Computed values

| Crystal | Space group | System | Theory | Remark | Result |
|---|---|---|---|---|---|
| elementary step CCHC* → CHC* + C* over Rh(111) in the presence of 6.0 preadsorbed N* per nm² | - | 1.01 nm² cell | rev-vdW-DF2 | this method missed its lab check on clean surfaces' barriers; the layer has a lower arrangement that the search missed | barrier height from the adsorbed reactant to the transition state 1.59 eV; E$_a$ of the reverse step, with the products adsorbed apart as the reference 0.84 eV; TS energy shift, covered minus clean surface, gas-referenced 1.35 eV |
| pristine molybdenum (110) substrate | - | Si atom (in C2H6NSi; bonded to N, and to 3 Mo of the surface) of reacted SiH3(NMe2) (split into C2H6NSi (on Mo) and 3 × H (on Mo)), coverage 0.89 per nm² | r²SCAN on r²SCAN+rVV10 geometries | other products may be lower | ground-state Bader charge of Si 0.66 e; Bader charge on core-ionised Si, counting the hole's positive charge 0.14 e; change in adsorbate Bader electron population from the ground state to the core-hole state (overestimates electron transfer) 1.36 |
| pristine ruthenium (0001) substrate | - | C atom (bonded to 3 H and C; one of 3 alike) of intact adsorbed tBuOH, coverage 0.99 per nm² | r²SCAN ΔSCF on r²SCAN+rVV10 geometries | its lab check passed, but had no case like this | E$_B$(C 1s) (E$_F$ = 0, calibrated to one experimental line) 284.61 eV |
| splitting of surface-bound SiH$_2$I$_2$ into adsorbed SiH$_2$I and one iodine adatom on the silicon-terminated (111) face of CoSi$_2$ precovered with 5.4 cobalt atoms per square nanometer | - | 1.12 nm² cell | harmonic transition-state theory on r²SCAN+rVV10//rev-vdW-DF2 | the same calculation in rev-vdW-DF2 missed its lab check on clean surfaces' barriers; may include the slab's own magnetism; the saddle has no imaginary mode on a rigid slab; the barrier may be too low, as DFT didn't follow the whole path; an earlier saddle may be higher | log10(k$_{rev}$/s⁻¹) at 300 °C, per site at unit coverages -2.7 |
| cubic yttrium oxide | - | $\mathrm{Al_{Y}}$-$\mathrm{N_{O}}$ complex, charge +2, spin 1/2, on the Y site with 6 O at a mean 2.28 Å, about C1 symmetry, nucleus: Y with 6 O at 2.19 to 2.54 Å, 3.47 Å from the atom with the most spin | r²SCAN on HSE06 geometries | the isotropic part lacks core polarization | ⁸⁹Y Fermi contact coupling a$_{iso}$ -5.59 MHz; ⁸⁹Y dipolar hyperfine coupling constant T (A∥ = A$_{iso}$ + 2T) -0.86 MHz |
| α-cristobalite SiO$_2$ (101) with silanol number α$_{OH}$ = 4.9 nm⁻² (single silanols) | - | C atom (bonded to 3 H and C; one of 3 alike) of intact adsorbed Y(EtCp)3, coverage 0.61 per nm² | r²SCAN ΔSCF on r²SCAN+rVV10 geometries | not checked against measurements | core-level C 1s binding-energy shift (relative to C bonded to 3 H and C in gaseous Y(EtCp)3, a mean over 3 such atoms) -0.41 eV; initial-state part of the C 1s shift (relative to C bonded to 3 H and C in gaseous Y(EtCp)3, a mean over 3 such atoms) -0.09 eV; final-state (screening) part of the C 1s shift (relative to C bonded to 3 H and C in gaseous Y(EtCp)3, a mean over 3 such atoms) -0.32 eV |
| amorphous ZrO2 between TiN(001) electrodes with 5.2 more O per nm² | - | N atom (bonded to 1 N at 1.41 Å and 4 Ti at 2.02 to 2.26 Å; 2.7 Å from the defect's centre; in the electrode's outer plane) at interstitial O (2.3 Å into the electrode from the electrode's outer plane) in a stack | LAK ΔSCF on r²SCAN geometries | atoms' shifts narrowly missed their lab check; one small model of the interface; includes a wider rearrangement of the stack; atoms move off their sites | N 1s core-electron binding energy (CEBE) from the Fermi level, with one-line calibration to experiment 397.88 eV; N 1s core-level shift (CLS) referenced to the mean binding energy within the electrode in the absence of the defect 0.66 eV |
| 4H-silicon carbide | P6$_3$mc | $\mathrm{Cl_{C}}$-$\mathrm{P_{C}}$ complex, 4H polytype, charge -1, spin 1/2, on the hexagonal site of C and the quasi-cubic site of C, about C1 symmetry, nucleus: P with 4 Si at 2.10 to 2.15 Å, part of the defect, 4.85 Å from the atom with the most spin | PBEsol on HSE06 geometries | probably depends on the cell's size; the isotropic part lacks core polarization; in a test radical the isotropic part was over 25% off the all-electron value | ³¹P isotropic hyperfine interaction a$_{iso}$ -0.47 MHz; anisotropic part of the ³¹P hyperfine tensor, (A∥ − a$_{iso}$)/2 0.09 MHz |
| gaseous La(OH)(OEt)2⁻ | - | doublet, anion of: diethoxo(hydroxo)lanthanum | ωB97X-D3(BJ) | - | zero-point energy 4.071 eV |
| gas-phase abstraction Ru(CH3)Cp(CO)2 + NH2 → Ru(CH2)Cp(CO)2 + NH3 | - | - | PBE0-D3(BJ)//ωB97X-D3(BJ) | the same calculation in ωB97M-V missed its lab check on activation energies | ΔH‡ (298 K, doublet path, vs. separated reactants) 2.2 kJ mol⁻¹ |
| TS2 (Si–O hydrolysis by H2O, SiO$_2$ model cluster Si(OH)$_2$F-OSi(OH)$_3$, aqueous phase) | - | 2 further explicit waters, in pure water, associative path; at this point: H transfer | B3LYP-D4/C-PCM | - | length of the Si–O bond to the leaving group 1.728 angstrom; imaginary frequency magnitude 444 cm⁻¹ |
| wurtzite GaN | P63mc | Fe on Ga's site next to interstitial N, net spin 4 μB at charge 0 and 3 μB at charge -1 | DD-r²SCAN | such values missed their lab check | vertical photoluminescence energy for electron capture at charge 0 0.28 eV; vertical excitation energy from the defect level to the CBM, initial charge state -1 1.25 eV; vertical transition energy for radiative hole capture, initial charge state -1 2.44 eV; vertical optical transition energy for hole ionization at q = 0 3.41 eV |